Formula  Symmetry  Case  Functional  Remark  Result
NiSi (nickel silicide)  No. 62  (102)-oriented surface, outer planes as cut: Ni/Si/Ni/Si2 at depths of 0.0/0.5/0.6/0.9 Å, axes: 5.2 × 3.4 × 5.6 Å  RPBE//rev-vdW-DF2  not checked against measurements  γ$_{surf}$ 1.69 J/m2
dissociation of adsorbed IrH(PF$_3$)$_2$ into adsorbed Ir(PF$_3$)$_2$ and an adsorbed H atom on Si-terminated IrSi(011) (axes b < a < c)  -  -  rev-vdW-DF2  this method puts whole depositions too far uphill  ΔE of reaction with adsorbates at infinite separation -0.13 eV
non-crystalline Ga-Zn oxide of metal composition Ga:Zn = 5:1  -  H atom (neighbours Ga at 1.68 Å (which has 5 O), Ga at 1.99 Å (4 O), Ga at 2.18 Å (4 O); nearest O at 2.34 and 2.38 Å) at interstitial H (charge -1; as H on metal; nearest metals Ga at 1.7 Å, Ga at 2.0 Å, Ga at 2.2 Å, Ga at 2.7 Å and Ga at 2.9 Å)  DFT-r2SCAN  such values missed their lab check, which had only other elements; a learned potential made the glass; usually not the lowest form at this charge; the sign means little, as η is near 1  ²H C_Q -0.038 MHz; electric-field-gradient (EFG) asymmetry η 0.89
4H-polytype SiC(000-1) covered by H  -  reaction SiCl2(g) + H* → SiHCl2* (insertion in a surface bond) at a surface C atom, 0.98 nm² cell  r²SCAN+rVV10  not checked against measurements  adsorption energy before reaction (negative if bound) -0.35 eV; ΔE$_{rxn}$ from the separated reactants to the product -2.08 eV
bare TiN(100)  -  butanethiol adsorbed, 1.16 nm² cell, gas at 10 Pa  transition-state theory on optB88-vdW//r²SCAN+rVV10  not checked against measurements  log10(θ) at adsorption-desorption equilibrium for the intact molecule, 250 °C, reactions ignored -3.8
gaseous SnCl3(NHMe)⁺  -  doublet, cation of: trichloro(methylamido)tin  ωB97X-D3(BJ)  the ion is at best metastable  distance from central Sn to ligand Cl 2.245 Å; Sn-N internuclear distance 2.158 Å; smallest Cl–Sn–Cl valence angle 116 deg; widest Cl–Sn–Cl angle 117 deg; Cl–Sn–N angle 101 deg
amorphous SiBCN (hydrogen content 8 at.%, cell composition Si$_{28}$B$_{24}$N$_{54}$C$_8$H$_{10}$)  -  reaction Si-N + NH3 → Si-NH2 + H-N of one molecule with one Si-N bond, at one 1.67 Å bond picked as typical, with the attacked Si bonded to 3 N and 1 C, and the leaving N to 3 Si at angles of 124° and 140° to the bond  r²SCAN+rVV10  not checked against measurements; the glass is a bond-switching model; this glass's gap and easiest reactions may be those of defects  E(pre-reaction complex) − E(empty glass) − E(free molecule) 2.71 eV
adsorbate-free Si(001)-(2x1)  -  band of the Sn-H stretch of SnH3 bonded to Si (the lower in wavenumber of 2 such; one mode per cell) at the reacting site after the step SnH4(g) → SnH3* + H* (at the two atoms of one dimer (bare Si and bare Si)), 2.4 nm² cell  DFT-PBEsol  not checked against measurements; the product may have lower forms; rough, from few k-points  I$_{IR}$ per cell (in-plane, x + y) 420 km/mol